Crystal  System  Theory  Remark  Thermodynamically stable charge state across the entire band gap of Si [e]
Si dangling bond (backed by two O and one Si) with Sb in place of the Si near the interface of SiO2 on Si(001) (model 2)  0.9 Å into the amorphous SiO2 from interface 1  HSE06  one site in one model; shallow levels aren't counted  0.00